Computed values

| crystal | case | method | remark | average inverse relaxation time for phonon-defect scattering at 2 THz (mass term only) [ns⁻¹] | average inverse relaxation time for phonon-defect scattering at 3 THz (mass term only) [ns⁻¹] | average inverse relaxation time for phonon-defect scattering at 4 THz (mass term only) [ns⁻¹] | average inverse relaxation time for phonon-defect scattering at 6 THz (mass term only) [ns⁻¹] | average inverse relaxation time for phonon-defect scattering at 8 THz (mass term only) [ns⁻¹] | average inverse relaxation time for phonon-defect scattering at 12 THz (mass term only) [ns⁻¹] |
|---|---|---|---|---|---|---|---|---|---|
| 4H-silicon carbide | Ge substitutional on Si (Ge_Si), 4H, hexagonal silicon site, neutral charge state, defect density 1e20 cm⁻³ | PBEsol (partly with r2SCAN force constants) + T-matrix and Boltzmann transport | the same calculation in r2SCAN missed its lab check | 0.24 | 1.5 | 7.2 | 140 | 91 | 51 |